According to DFT-HSE06, a Si dangling bond bonded to two O atoms and one Si atom near the interface between SiO2 and Si(001) in model 2 (0.9 Å into the amorphous SiO2 from interface 1, total charge 0, reaction: Si-F + H2O → Si-OH + HF) (remark: one path at one site in one model; not checked against measurements) has a forward barrier height of 1.42 eV.

At the HISS level, an O vacancy (V_O) near the interface in Al-doped HfO2 on SiO2 on Si(001) (0.8 Å into the amorphous SiO2 from interface 2, the first interface of SiO2 with HfO2, total charge +1, reaction: among the atoms of Si-H-Si, a step that breaks Si-H, O-Si and Hf-O and forms Si-Si, O-Hf, O-Hf, O-H, O-Hf and O-Al) (remark: one path at one site in one model; a more direct path may be much lower; an end point may not be fully relaxed; may include a change elsewhere in the stack; the start differs between HSE06 and r2SCAN; not checked against measurements) shows a forward barrier height of 3.10 eV.

According to DFT-HSE06, a Si dangling bond (backed by two Si and one Ge, a centre of the Pb family) near the interface of Si0.5Ge0.5(001)/SiO2 interface with Si0.5Ge0.5 pseudomorphically strained to Si (0.9 Å into the Si0.5Ge0.5 from interface 1, total charge -1, reaction: Si-H + H in a bond of the channel → bare Si + H2) (remark: one path at one site in one model; the bonds that change differ from those named; this method missed its lab check) has a forward barrier height of 0.92 eV.

At the RPBE level, an O vacancy in the interfacial region between an amorphous Al2O3 film and the SnO(001) substrate (1.7 Å into the amorphous Al2O3 from interface 1, total charge 0, reaction: the O vacancy + H2 → 2 H on its cations) (remark: one path at one site in one model; not checked against measurements) shows a forward barrier height of 0.74 eV, a reverse reaction barrier of 1.36 eV and an E_FS − E_IS of -0.62 eV.

According to RPBE, a Ga DB backed by three N atoms near the interface of SiO2 with the polar faces of Al0.25Ga0.75N (0.6 Å into the Al0.25Ga0.75N from interface 1, the metal face, (0001), of Al0.25Ga0.75N against SiO2, total charge 0, reaction: among the atoms of Ga• + HCl, a step that breaks Ga-Cl, Ga-H, Ga-O and Cl-H and forms Al-Cl and O-H) (remark: one path at one site in one model; a more direct path may be much lower; may include a change elsewhere in the stack; not checked against measurements) has a forward barrier height of 0.00 eV and a reverse reaction barrier of 1.08 eV.

At the HISS level, an unsaturated bond on a Si atom bonded to three other Si atoms, close to the interface of HfO2 on Si(001) (0.7 Å into the Si from interface 2, the lower (001) face of Si against HfO2, total charge 0, reaction: among the atoms of Si-H + HCl, a step that breaks Si-H, O-H and Hf-Cl and forms Si-Cl, Hf-Cl, Hf-H and H-H) (remark: one path at one site in one model; a more direct path may be much lower; not checked against measurements) shows a forward barrier height of 1.72 eV and a reverse reaction barrier of 1.86 eV.

According to DFT-HSE06, an O vacancy near the interface of HfO2/SiO2 on Si0.75Ge0.25(001) strained to Si (0.3 Å into the Si0.75Ge0.25 from interface 1, the upper (001) face of Si0.75Ge0.25 against SiO2, total charge 0, reaction: Si-Si + H2S → Si-SH + H-Si) (remark: one path at one site in one model; an end point may not be fully relaxed; more than one step, with one saddle converged; not checked against measurements) has a forward barrier height of 2.01 eV.

At the HISS level, a Si dangling bond (backed by one Ge, one O and one Si) near the interface of HfO2/SiO2 on Si0.5Ge0.5(001) strained to Si (0.4 Å into the Si0.5Ge0.5 from interface 4, the lower (001) face of Si0.5Ge0.5 against SiO2, total charge 0, reaction: Si• + H2O → Si-OH + H) (remark: one path at one site in one model; the molecule starts bonded to another atom; the released atom ends up bonded, not free; not checked against measurements) shows a forward barrier height of 1.60 eV and an E_FS − E_IS of -0.19 eV.

At the HISS level, a Si dangling bond (backed by two C and one O) near the interface of SiO2 on 3C-SiC(001) (0.8 Å into the 3C-SiC from interface 1, total charge 0, reaction: Si• + HF → Si-F + H) (remark: one path at one site in one model; the released atom ends up bonded, not free; not checked against measurements) shows a forward barrier height of 1.60 eV.

At the DFT-HSE06 level, an O vacancy near the SiO2/Si0.75Ge0.25(001) interface, Si0.75Ge0.25 coherently strained to Si (5.7 Å into the amorphous SiO2 from interface 1, total charge 0, reaction: Si-Si + HF → Si-F + H-Si) (remark: one path at one site in one model; an end point may not be fully relaxed; the reactants have a lower arrangement; not checked against measurements) shows a forward barrier height of 1.30 eV and an E_FS − E_IS of -2.58 eV.